Calculated properties

crystal  symmetry  system  method  energy relative to the R3m order with 14% unlike pairs [meV/atom]
Zn7S4Se3  #160  R3m-type order, 29% pairs of dissimilar atoms  SevenNet-0+D3(BJ) (machine-learned potential)  0.391